DFT results

## orthorhombic Li2Se (lithium selenide) [Immm], V_Se^{0} center, 24-atom supercell at +0.5% (110) epitaxial strain
HSE06@PBE results
calculated gap between filled and empty levels: 1.508 eV